Simulation summary

Calculations on *BH3 → *BH2 + *H on Mo(110) predosed with oxygen to 8.0 atoms nm⁻² (in-plane cell area 1.12 nm²) with rev-vdW-DF2 yield a B-H bond length in the transition state (breaking bond) of 1.92 angstrom, a magnitude of the TS imaginary frequency with the slab atoms held fixed of 599 cm^-1, a net adsorbate charge at the transition state from Bader analysis of -0.75 e and a ZPE correction to the forward barrier of -0.08 eV.